DFT results

At the GGA-PBEsol level, Hg2Cu10Sb4S13 (space group No. 121) shows a ΔEf of -0.23 eV per atom.

According to PBE+D3(BJ), a sheet of HfSTe (space group P3m1) (2 layers) has a cleavage energy of 0.45 J m-2.

At the GGA-PBEsol level, ordered TaAs1.5P0.5(010) (space group No. 8) (5.0 Å thick layer) shows an electron work function of 4.53 eV.

At the PBEsol+D3(BJ) level, a Cu substitutional on Mg in CdMgSSe (space group No. 156) (substituted fraction x = 1/9) (remark: doubtful: it includes the strain energy of another functional's geometry) shows a substitution energy E_sub of 3.46 eV.